We ran hybrid DFT (HSE06) on a defect pair of Zn-site Cu and Zn-site Si in ZnO (lowest-energy configuration for each charge state) (remark: a doubtful electronic state; it may have changed its form; not checked against measurements) and found that its (+2/+1) charge transition level above the VBM at -2% biaxial strain in the (001) plane is 1.786 eV.
When Ga-site Sb in GaP (lowest-energy configuration for each charge state) is calculated with hybrid DFT (HSE06) (remark: it may have changed its form; not checked against measurements), the (+1/0) charge transition level above the VBM at -2% biaxial strain in the (001) plane is 1.319 eV and the ε(+1/0) − E$_{VBM}$ under [110] uniaxial stress at -1% strain is 1.342 eV.
When a defect pair of Si-site Ti and N in an interstitial position in 4H-SiC (space group P6$_{3}$mc) (lowest-energy configuration for each charge state) is calculated with hybrid DFT (HSE06) (remark: a charge isn't stable at this strain; not checked against measurements), the (0/-1) charge transition level above the VBM at -2% biaxial strain in the (001) plane is 0.816 eV.